Simulation summary

Within DFT-r2SCAN, neutral carbon at an interstitial site in orthorhombic Fe2CoNi3 [Cmmm] (supercell of 36 atoms) is found to have a largest shift of a host atom of 0.129 Å.
The neutral oxygen vacancy (site 2 of 3) in tetragonal SrGd2Al2O7 [I4/mmm] (supercell of 48 atoms) was studied in DFT-PBEsol, where its largest shift of a host atom equals 0.067 Å.